{"compound": "Ru(0001)-p(2×2)-O (θ = 1/4, hcp sites)", "system": "surface Ru atom (bonded to H and 9 Ru; 1.2 Å below the adsorbate-free surface's top heavy atom; one of 2 alike) beside reacted SiH3(NMe2) (split into C2H7NSi (on Ru) and 2 × H (on Ru)), coverage 0.99 per nm²", "method": "r2SCAN ΔSCF on r2SCAN+rVV10 geometries", "remark": "its lab check passed, but had no case like this; other products may be lower", "Ru 3d5/2 XPS peak position on a Fermi-referenced binding-energy scale calibrated with one measured line [eV]": 279.53, "ΔBE(Ru 3d5/2) vs. the substrate peak [eV]": -0.46, "Ru 3d5/2 initial-state shift vs. the substrate line [eV]": -0.40, "ΔBE_final(Ru 3d5/2) vs. substrate peak [eV]": -0.06}
{"compound": "3C-silicon carbide", "space_group": "F-43m, cubic", "system": "substitutional Cr on the Si site, charge +2, no free-carrier scattering, 1e20 defects/cm³", "method": "HSE06 (partly with r2SCAN force constants) + T-matrix and Boltzmann transport", "remark": "the same calculation in r2SCAN missed its lab check on dopants that give free carriers; from a small supercell, whose images affect the defect strongly", "mean rate of pure mass-difference scattering of phonons by defects at 2 THz [ns⁻¹]": 0.051, "mean rate of pure mass-difference scattering of phonons by defects at 3 THz [ns⁻¹]": 0.30, "mean rate of pure mass-difference scattering of phonons by defects at 4 THz [ns⁻¹]": 1.2, "mean rate of pure mass-difference scattering of phonons by defects at 6 THz [ns⁻¹]": 14, "mean rate of pure mass-difference scattering of phonons by defects at 8 THz [ns⁻¹]": 77, "mean rate of pure mass-difference scattering of phonons by defects at 12 THz [ns⁻¹]": 37}
{"compound": "added chlorine atom in amorphous Ta2N", "system": "in one cell, at the most stable site, with nearby atoms Ta 2.51, Ta 2.56, Ta 2.67, Ta 2.68, Ta 2.78, N 2.79 Å away", "method": "r2SCAN", "remark": "a most stable site has a host atom moved to another place, and a lower one may have been missed; a learned potential made the glass", "ω_min of the three Cl vibrational modes in the frozen-host approximation [cm^-1]": 191, "Cl local vibrational mode (LVM) frequency (middle of three, fixed host) [cm^-1]": 240, "highest of the three Cl vibrational frequencies with host atoms fixed [cm^-1]": 262}
{"compound": "breakup of surface-bound SiH2OCH(CH3)2 into surface-bound SiHOCH(CH3)2 and H fragments on (021)-oriented, Si-terminated C49 TiSi2 (crystal axes chosen so that a < c < b)", "method": "r2SCAN+rVV10//rev-vdW-DF2", "remark": "not checked against measurements; the surface itself rearranges", "energy of reaction with all species adsorbed separately [eV]": -0.09}
{"compound": "R-stacked bilayer WS2 sliding from the AbA BcB to the AbA CaC configuration", "system": "under a vertical pressure of 4 GPa, sites lettered from the bottom, anions in capitals", "method": "r2SCAN+rVV10", "remark": "not checked against measurements", "lattice constant (fixed at the monolayer value) [Å]": 3.173, "change in the vacuum-to-vacuum electric potential difference, top minus bottom [mV]": 209.6, "2D switchable OOP polarization (half the absolute change in dipole moment per area) [pC/m]": 0.928, "interlayer sliding barrier [meV per unit cell]": 34.74, "activation energy per unit area for layer sliding [meV Å⁻²]": 3.984, "max. interlayer shear stress [MPa]": 1090}
{"compound": "HF adsorbed on fluorinated α-Al2O3(0001), with 15.3 bridging F per nm²", "system": "coverage 0.73 per nm², intact", "method": "r2SCAN+rVV10", "surface distortion energy [eV]": 0.01, "distortion energy of the adsorbate, E_dist,ads [eV]": 0.01, "adsorbate-surface interaction energy E_int at the adsorbed geometry [eV]": -0.18, "nonlocal vdW term of the adsorption energy [eV]": -0.06, "change in zero-point energy upon adsorption [eV]": 0.04, "highest harmonic ν̃ of the adsorbate [cm^-1]": 4012}
{"compound": "the gas-phase reaction In(NEtMe)3 + NH3 → In(NH2)(NEtMe)2 + HNEtMe", "method": "PBE0-D3(BJ)", "remark": "not checked against measurements", "enthalpy change of the reaction at 298 K [kJ mol⁻¹]": -1.7, "molar reaction entropy Δ_rS_m at 298 K and 1 bar [J/(mol K)]": 46}
{"compound": "amorphous SiO2 with 4.1 OH per nm²", "system": "reaction [CHO2]* + Ru(tmm)(CO)3 → [CHO2]Ru(tmm)(CO)2* + CO (Ru(tmm)(CO)3 = tricarbonyl(trimethylenemethane)ruthenium) at a full inhibitor layer of HCOOH (bound by HCOOH + OH* → CHO2* + H2O; 4.1 per nm²), 1.45 nm² cell", "method": "rev-vdW-DF2//r2SCAN+rVV10", "remark": "not checked against measurements; an unconfirmed saddle; one patch of a glass that a learned potential made; the slab has a lower form", "transition-state energy relative to the separated reactants [eV]": 1.48, "E_a from the adsorbed state [eV]": 1.94}
{"compound": "amorphous multicomponent oxide with In, Ga and Zn cations in a mole ratio of 1:2:1", "system": "O atom (bonded to 1 In and 2 Ga; 3.62 Å from the defect) at an O vacancy holding one H (charge -1; as H on metal; the missing O was bonded to 1 Ga and 3 Zn; nearest metals Zn at 1.7 Å, Zn at 1.8 Å, Zn at 2.3 Å, Ga at 2.8 Å and In at 3.5 Å)", "method": "LAK on r2SCAN geometries", "remark": "such values missed their lab check; a learned potential made the glass; metals trap two of the electrons, and in HSE06 such forms are almost never as stable as charge +1", "¹⁷O NMR quadrupolar coupling parameter C_Q [MHz]": 5.17}
{"compound": "vacant O site with NH introduced, near the interface of amorphous HfO2 on amorphous In2O3", "system": "6.5 Å into the amorphous In2O3 from interface 1", "method": "HSE06", "remark": "one site in one model; a lower structure may be missing; the passivant doesn't stay bonded at the defect; not checked against measurements", "dissociation energy into the defect plus a free NH radical (positive if bound), charge +2 conserved [eV]": 2.59, "NH binding energy referenced to the free radical (E_F at the valence band edge E_V of amorphous In2O3, positive if favorable) [eV]": 2.59, "energy required to remove the bound NH as a free radical with the electron chemical potential at mid-gap of amorphous In2O3 [eV]": 2.59}
{"compound": "clean monoclinic HfO2(001)", "system": "ordered monolayer of the thiol C8H18S (R-SH → RS* + H*, R = octyl, H* on a surface anion)", "method": "r2SCAN+rVV10 on rev-vdW-DF2 geometries", "remark": "not checked against measurements; a small difference, which magnifies errors; at one density or more, includes a rearrangement of the surface", "reaction energy ΔE_r per molecule inserted into the monolayer (from 2.53 to 3.79 molecules/nm², negative if downhill) [eV]": -2.3}
{"compound": "the gas-phase reaction MoOF4 + SiH(NH2)3 → MoH(O)F3 + SiF(NH2)3", "system": "second reactant: a molecular model of a hydride on nitride; surface modeled: silicon nitride", "method": "transition-state theory with Eckart tunneling on ωB97M-V//ωB97X-D3(BJ)", "remark": "not checked against measurements; another of the model's groups binds in the highest saddle, which may lie too low", "log10 of the fraction of collisions leading to reaction at 100 °C (high-pressure limit)": -10.3, "log10 of the fraction of collisions leading to reaction at 200 °C (high-pressure limit)": -9.6, "log10 of the fraction of collisions leading to reaction at 300 °C (high-pressure limit)": -9.2, "log10 of the fraction of collisions leading to reaction at 400 °C (high-pressure limit)": -8.9}
{"compound": "amorphous multicomponent oxide with In, Ga and Zn cations in a mole ratio of 1:1:4", "system": "Zn atom (bonded to 4 O; 2.47 Å from the defect) at interstitial H (charge +1; as a hydroxyl; nearest metals Zn at 2.3 Å, Zn at 2.4 Å, Zn at 2.5 Å, Zn at 2.6 Å and In at 2.7 Å)", "method": "r2SCAN", "remark": "such values missed their lab check; a learned potential made the glass", "⁶⁷Zn quadrupole coupling constant (C_Q) [MHz]": -17.8, "EFG asymmetry parameter η": 0.77}
{"compound": "amorphous In2O3", "system": "H atom (neighbours In at 1.92 Å (which has 6 O), In at 1.93 Å (5 O); nearest O at 2.41 and 2.60 Å) at an O vacancy holding one H (charge -1; as H on metal; the missing O was bonded to 3 In; nearest metals In at 1.8 Å, In at 1.9 Å, In at 2.2 Å, In at 3.5 Å and In at 3.5 Å)", "method": "LAK on r2SCAN geometries", "remark": "such values missed their lab check, which had only other elements; a learned potential made the glass; it may ionize in a larger cell; metals trap two of the electrons, and in HSE06 such forms are almost never as stable as charge +1", "NQCC C_Q for ²H [MHz]": 0.045, "EFG asymmetry parameter η": 0.43}
{"compound": "isolated neutral Cl–V diatomic system", "system": "lowest electronic state found, head-on collision, by centre-of-mass energy", "method": "scalar-relativistic Hartree-Fock", "remark": "not checked against measurements", "r_min at 1 eV [Å]": 1.739, "r_min at 3 eV [Å]": 1.661, "r_min at 10 eV [Å]": 1.485, "r_min at 30 eV [Å]": 1.237, "r_min at 100 eV [Å]": 0.934, "r_min at 300 eV [Å]": 0.707}
{"compound": "bare W(110)", "system": "reaction Hf(NMe2)4 → Hf(NMe2)3* + NMe2* (Hf(NMe2)4 = tetrakis(dimethylamido)hafnium) at a full inhibitor layer of pyrrole (bound by pyrrole → C4H4N* + ½ H2; 4.7 per nm²), less one molecule per cell,, 1.48 nm² cell, gas at 10 Pa", "method": "transition-state theory on rev-vdW-DF2//r2SCAN+rVV10", "remark": "not checked against measurements; the product can fall back, so it assumes a further step that takes 1 s; with estimated vibrations", "log10(r_net / s⁻¹) per site at 150 °C, competing reactions neglected": -23.7, "log10(r_net / s⁻¹) per site at 250 °C, competing reactions neglected": -22.9, "log10(r_net / s⁻¹) per site at 350 °C, competing reactions neglected": -22.4}